First-principles data

[GGA-PBEsol] orthorhombic RuNiGe2 [Pmn21, No. 31], (100) slab, t_film = 7.9 Å: surface energy = 1.86 J/m2
[GGA-PBE] tetragonal BaRu2P2 [I4/mmm, No. 139], (101) slab, t_film = 11.4 Å (remark: doubtful: it includes the strain energy of another functional's geometry): surface energy = 1.37 J/m2